* TiN(100) (clean surface), reaction IiPr → C9H15N2* + H* (by C-H scission, with the H going to the surface's N; IiPr = 1,3-diisopropylimidazol-2-ylidene), 1.16 nm² periodic slab model: r2SCAN+rVV10 (remark: crowded by its periodic images) QTAIM charge of the reacting Ti atom at the transition state 1.85 e, QTAIM charge of the reacting N atom at the transition state -1.72 e, QTAIM charge of the reacting C atom at the transition state 0.07 e, QTAIM charge of the reacting H atom at the transition state 0.34 e
* bare rutile TiO2(110), ligand transfer O* + Hacac → O-H* + acac*, which hands acac to a top Ti atom (originally bonded to 5 O), 1.15 nm² cell: r2SCAN+rVV10 (remark: sensitive to the slab's thickness) Bader atomic charge of the reacting titanium atom in the transition-state structure 2.38 e, Bader atomic charge of the reacting hydrogen atom in the transition-state structure 0.67 e